Calculated properties

compound	space group	case	theory	remark	result	experiment
(001) GaBa2Se surface	Cmcm, No. 63	9.0 Å slab	PBEsol	-	theoretical VBM–CBM gap 0.00 eV	-
RbKCd2As2	P-3m1	(11-20) surface, 4.5 Å film	r²SCAN	-	E_surf 0.40 J/m2	-
Zn4ScLa3	P4/mmm, No. 123	Ti substituting for Sc, sublattice concentration 1/4	r²SCAN	-	substitutional energy 0.60 eV	-
GaTaO4	Pnc2	neutral Ga vacancy, 24-atom cell	r²SCAN	-	net spin magnetisation per cell 3 Bohr magnetons; maximum local spin moment 0.699 Bohr magnetons	-
CaSrBa2S4	P2/m, No. 10	As substituting for S (next to 3 Ba, 1 Ca and 2 Sr), sublattice concentration 1/16	r²SCAN	doubtful	maximum local spin moment 0.590 Bohr magnetons	-
SnB2TiO6	R-3, No. 148	-	DD-r2SCANH	-	theoretical maximum gap around the Fermi energy 3.591 eV; theoretical occupied-unoccupied gap 3.591 eV	-
Cs3K2AuAs2	R-3m	-	HSE06	-	unit-cell parameter a 6.072 angstrom; c-axis lattice parameter 27.91 angstrom	-
(10-10) PdNbSi surface	P-62m, No. 189	3.7 Å slab	PBEsol	-	average DOS within approximately ±0.2 eV of the Fermi level 0.688 states/eV per atom	-
(101) PdCo4Fe5 surface	P4/m, No. 83	10.4 Å slab	PBEsol	-	E_surf 2.63 J/m2	-
(100) Sn2Cu surface	Pnma, No. 62	5.3 Å slab	r2SCAN+SOC	-	work function Φ 4.25 eV	-
PtSrBaSi	-	thin film exposing the (11-20) face, approximately 11 Å thick, indexed in the ordered unit cell, with La on the outermost Ba sites	PBEsol	-	mean nearest-neighbour distance 2.755 angstrom; out-of-plane distance between the outermost atoms 8.763 angstrom; dNN between a substituted site and the rest of the film 2.917 angstrom	-
Pt4S2Se3Te3	-	sheet	rVV10	-	theoretical occupied-unoccupied gap 0.090 eV	-
GaMnPtBa	Cm, No. 8	-	PBEsol	-	average volume per atom 23.7 A^3/atom	-
BiSb2GaTe6	Cm, No. 8	atomically thin sheet, layer number N = 1	rVV10	-	EA 4.63 eV	-
Ni6CoFe	Cmcm, No. 63	-	r²SCAN	-	enthalpy of formation -0.06 eV/atom	-
NiS2	P21/c	sheet, 4 layers	HSE06	-	theoretical VBM–CBM gap 1.67 eV	bulk NiS2 (Pa-3): band gap 0.27 eV
HfGe2	Cmcm	(110) surface, 7.3 Å film	r²SCAN	-	work function Φ 3.27 eV	-
(101) Co2SrSb2 surface	I4/mmm, No. 139	4.0 Å slab	HSE06	doubtful	work function Φ 4.63 eV	-
(10-10) Au2Nb surface	P6/mmm, No. 191	8.0 Å slab	HSEsol+SOC	-	theoretical VBM–CBM gap 0.00 eV	-
Ag2PdF4	-	(010) film, about 9 Å thick (on the ordered crystal's own axes), with H for the outermost F	PBEsol	-	EA 4.95 eV	-
In2CdAlAg4La2	P4mm, No. 99	-	MACE-MPA-0 (machine-learned potential)	-	compression modulus 60 GPa	-
(10-11) Sn4CuNi2 surface	R-3m, No. 166	7.1 Å slab	HISS	-	average DOS within approximately ±0.2 eV of the Fermi level 0.356 states/eV per atom	-
In2CuAgSe2Te2	C2, No. 5	Bi substituting for Te, sublattice concentration 1/8	LDA	doubtful	net spin magnetisation per cell 0.371 Bohr magnetons; maximum local spin moment 0.152 Bohr magnetons	-
Y2GeCl2	R-3m	sheet, 3 layers	HSE06+D3	-	theoretical VBM–CBM gap 0.57 eV	-